Computed values

Al-terminated C2/m CuAl(001) with 8.2 O atoms per nm², deposited at random and annealed, mean of 2 samples, cut with its top layer 0.22 Å above the next (Al) layer, termination variant 1, 146 Å² surface cell, cell with β = 125°
functional: r2SCAN
remark: the bare face reconstructs in this cell
average Al-O bonding distance, added atoms to substrate atoms: 1.81 Å

Al-terminated L12 Al3Sc(100) with 15.7 O atoms per nm², deposited at random and annealed, 2-sample average, 134 Å² lateral cell
functional: r2SCAN
average Al-O bonding distance, added atoms to substrate atoms: 1.80 Å
average Sc-O bonding distance, added atoms to substrate atoms: 2.20 Å

Al-terminated θ-CuAl2(100) with 15.6 O atoms per nm², deposited at random and annealed, ensemble average of 2 samples, bulk truncated with the top layer 1.09 Å above the next (Al) layer, lateral cell area 115 Å²
functional: r2SCAN
remark: the bare face reconstructs in this cell
average Al-O bonding distance, added atoms to substrate atoms: 1.80 Å

Pmmn Cu3Al(100) with 7.6 O atoms per nm², deposited at random and annealed, mean of 2 samples, 92 Å² surface cell, with the a axis shorter than b
functional: r2SCAN
average Al-O bonding distance, added atoms to substrate atoms: 1.73 Å
average Cu-O bonding distance, added atoms to substrate atoms: 1.94 Å

D022 Al3Hf(112) with 16.4 O atoms per nm², deposited at random and annealed, mean of 2 samples, 116 Å² surface cell
functional: r2SCAN
average Al-O bonding distance, added atoms to substrate atoms: 1.81 Å
average Hf-O bonding distance, added atoms to substrate atoms: 2.08 Å

D019 Al3Y(0001) with one adsorbed O atom per cell, 137 Å² surface cell
functional: r2SCAN
average Al-O bonding distance, added atoms to substrate atoms: 1.82 Å
average Y-O bonding distance, added atoms to substrate atoms: 2.23 Å

CsCl-type OsAl(110) with 7.9 O atoms per nm², deposited at random and annealed, mean of 2 samples, 102 Å² surface cell
functional: r2SCAN
remark: the bare face reconstructs in this cell
average Al-O bonding distance, added atoms to substrate atoms: 1.79 Å
average Os-O bonding distance, added atoms to substrate atoms: 2.16 Å

RhAl(110) (CsCl structure type) with a single O atom adsorbed per surface supercell, A = 100 Å² per surface cell
functional: r2SCAN
average Al-O bonding distance, added atoms to substrate atoms: 1.79 Å
average Rh-O bonding distance, added atoms to substrate atoms: 2.50 Å